## free-standing TiO₂(110) thin film (rutile, P42/mnm, 6 cation layers), (2×1) surface supercell, unpassivated, 2 Lu_Ti + 1 V_O per 38 Å², dopants in the central layers
r2SCAN+rVV10 results
remark: not checked against measurements
solution energy (taking up bixbyite Lu2O3 and giving off rutile TiO2): 1.226 eV per Lu
magnitude of the change on doping in the vacuum-level step: 0.90 eV